{"compound": "ReZnPbSrO6", "space_group": "I-4", "method": "SevenNet-l3i5 (machine-learned potential)", "heat of formation [eV per atom]": -1.73}
{"compound": "Nb2MoSiGe", "space_group": "Pmc21", "method": "DFT-r2SCAN", "heat of formation [eV per atom]": -0.46}
{"compound": "GaAl3N3P", "space_group": "Pm", "method": "DFT-r2SCAN", "heat of formation [eV per atom]": -1.00}
{"compound": "ZrS2IBr", "space_group": "P-1", "method": "rev-vdW-DF2", "heat of formation [eV per atom]": -1.32}